Computed values

- LiTlO2 (I41/amd), compare: structure: LDA against the same structure energy in LDA above the lower structure in its try's report 6 meV per atom